[the study of doping limits (r²SCAN, against HSE06's band edges)] Ba3NF3 (P21/m): n-type dopability limit below the conduction-band minimum (CBM) = 0.58 eV, p-type doping limit relative to the valence band maximum = 1.09 eV, larger of the n-type and p-type doping limits = 1.09 eV
[r²SCAN+rVV10] Pd15ReLa16Sb32(110) slab (I-42m): E_surf = 1.05 J/m^2
[G₀W₀@r²SCAN] RbNaO2H2 (I4/mcm): bandgap calculated with G0W0 = 7.20 eV
[r2SCAN meta-GGA] Er2Ni12Ge7 (P-6): bulk modulus = 163 GPa
[r2SCAN meta-GGA] Al6Fe6Sc (Immm): formation energy of the most stable exchange antisite pair = 0.67 eV
[HSE06 hybrid DFT] Zn3SeS2 (Cc): V/N = 21.0 Å³ per atom
[HSE06 hybrid DFT] Ca4Fe9O17 (C2): V/N = 11.7 Å³ per atom
[r²SCAN with the RPA's correction] Ti3CuN (Cmcm), neutral N vacancy: N vacancy formation energy with RPA correction = 4.40 eV
[HSE06 hybrid DFT] W2Ba3O9 (R-3c): calculated smallest valence-to-conduction band separation at the same k-point = 5.18 eV, calculated E_gap with SO coupling = 5.09 eV, density = 7.31 g/cc, E_compound − E_competing phases = 11 meV atom⁻¹
[r²SCAN+U] RuTi7Si8O28 (P1) (remark: the magnetic order is undecided): maximum local moment m_max = 0.72 Bohr magnetons, saturation magnetisation μ_0M_s = 0.00 T, FM stabilisation energy against the most favourable competing order = -4 meV per magnetic atom
[HSE06+D3] r-BS (R-3m): V/N = 13.1 Å³ per atom
[r2SCAN meta-GGA] CuAl2-type FeGe2: average energy of a set of vacancies = 1.29 eV
[HSE06 hybrid DFT] UCs2O4 (I4/mmm): calculated smallest valence-to-conduction band separation at the same k-point = 3.80 eV, calculated E_gap with SO coupling = 2.99 eV
[r2SCAN meta-GGA] BaPd2Bi2 (P21/m), (103) surface: E_surf = 0.62 J/m^2
[HSE06 hybrid DFT] Na2GeTeO6 (R3), V_O^{0} defect: change in total supercell magnetisation on introducing a vacancy = 0.00 Bohr magnetons
[r²SCAN+rVV10] Ba3H5I (R3m): magnetization M = 0.00 μB/atom
[r2SCAN meta-GGA] Pd4LaCaSi4(102) slab (P4/mmm): E_surf = 1.20 J/m^2
[r²SCAN, against HSE06's band edges] GaCdCuS3 (Cm), Ca_Ga defect: acceptor energy level EA measured from the top of the valence band = 0.16 eV, deepest defect level measured from the nearest band edge = 0.16 eV, photon energy ħω_max at the maximum of the defect emission band = 1.12 eV, classical barrier for nonradiative carrier capture = 2.23 eV
[r²SCAN+rVV10] MnMo7S16 (Amm2): bulk modulus = 56 GPa
[the study of a defect (r²SCAN+rVV10, against HSE06's band edges)] SnIn2MgAs4 (I-42m), C_i defect: defect formation enthalpy at mid-gap EF under the growth conditions most favourable to the defect = 4.54 eV, interstitial formation energy at mid-gap (elemental reference) = 4.54 eV
[an independent-particle absorption spectrum (r²SCAN, shifted to HSE06's gap)] monoclinic Li2ZrO3 (C2/c), gap: HSE06, wavelength: 589, thickness: 500: calculated blueshift of the optical absorption onset from the electronic band gap = 0.50 eV, real part of the complex refractive index at 589 nm = 1.95, birefringence Δn at 589 nm = 0.069
[r2SCAN meta-GGA] BaZnCO3F2(0001) slab (P63/m): E_surf = 0.51 J/m^2
[HSE06 hybrid DFT] CdZn4Te5 (I-4): calculated E_gap = 2.13 eV
[r2SCAN meta-GGA] Nb2Y5O12 (P-1): calculated E_gap = 1.33 eV
[r²SCAN+rVV10] Fe2P-type Pt2Ge (P-62m): magnetization M = 0.00 μB/atom
[r2SCAN meta-GGA] CoTmGe2(111) slab (Cmcm), spin-restricted: E_surf = 1.25 J/m^2
[r2SCAN meta-GGA] MgTeO4 (P2/c): hole polaron level above the VBM = 1.85 eV, hole self-trapping energy = 0.70 eV
[r²SCAN+rVV10] BeHg4Se5(100) slab (I-4): ionization energy = 5.49 eV
[r²SCAN+U] Ti3MgO6 (R-3): ΔEf = -3.12 eV per atom
[HSE06 hybrid DFT] Bi3AsS3 (P21/m): calculated smallest valence-to-conduction band separation at the same k-point = 0.86 eV, calculated E_gap with SO coupling = 0.19 eV
[RPBE] KBa2Pt (P-3m1), (0001) surface (remark: relaxed again to a volume 9% larger than its try's): *OH adsorption energy ΔE from RPBE = -1.51 eV, *OOH adsorption energy ΔE from RPBE = 1.84 eV, OH adsorption energy minus OOH adsorption energy using the RPBE functional = -3.351 eV
[r2SCAN meta-GGA] AgIrS2 (R-3m): density = 7.71 g/cc, E_compound − E_competing phases = -3 meV atom⁻¹, atomization energy per atom = 4.37 eV per atom